ZrPtSn (F-43m), temperature: 300 by DFT (r2SCAN) → τ_4ph⁻¹/τ_tot⁻¹ for heat-carrying modes (r2SCAN-BTE, T = 300 K) 5 %, phonon mean free path at which the normalized cumulative κL reaches 0.5 (BTE with r2SCAN, T = 300 K) 62.0 nm, r2SCAN gain in phonon thermal conductivity at 300 K with all elements monoisotopic 5.4 %
LuSc₅Rh₄ (P4/mmm) by DFT (PBEsol) → ΔHf -0.77 eV per atom
Ruddlesden–Popper Sr₃Ti₂O₇ (I4/mmm) by r2SCAN+rVV10 → ΔHf -3.47 eV per atom
BaRhInSn₂ (I4mm) by DFT (r2SCAN) → cell volume per atom 26.7 Å³/atom
Sr2(S2O7)(SO4) (P1) by hybrid DFT (HSE06) → theoretical Eg (direct) 7.89 eV
CsBaLuF₆ (R3) by DFT (r2SCAN) → ΔHf -3.95 eV per atom
lithium tetrahydroberyllate (Li₂BeH₄) (I4̄) by a fit to the RPA's screening (on r2SCAN's bands) → inverse screening length 1.16 Å⁻¹
Ac₂Cu₂I (P6̄m2) by r2SCAN+rVV10 → magnetic moment 0.00 μ_B/atom